First-principles data

PBE0 predicts that Cu2GeS2Te (#44) has a calculated lowest direct bandgap of 1.902 eV.
vdW-DF3-opt2 gives ordered Cs2CaCl2I0.5Br1.5 (#38) (+1% uniaxial deformation along [010]) a calculated energy band gap of 4.1 eV.